{"compound": "CsCuZrSe3", "space_group": "Cmcm", "method": "r2SCAN+rVV10", "heat of formation [eV/atom]": -1.35}
{"compound": "monoclinic Ba₈RhAu₂Sb", "space_group": "P2/m", "method": "r2SCAN", "density of states at the Fermi level [per eV per atom]": 0.60}
{"compound": "rhombohedral YMg₂Au₄Ga", "space_group": "R3̄m", "method": "r2SCAN", "Y 4d partial density of states at the Fermi level per eV per Y atom": 0.88, "Au 5d partial density of states at the Fermi level per eV per Au atom": 0.067, "Ga 4s partial density of states at the Fermi level per eV per Ga atom": 0.096, "Ga 4p partial density of states at the Fermi level per eV per Ga atom": 0.41}
{"compound": "monoclinic RbMgTiBr₆", "space_group": "C2/c", "method": "r2SCAN+U+rVV10", "average spin moment per Ti atom including induced moments [Bohr magnetons]": 1}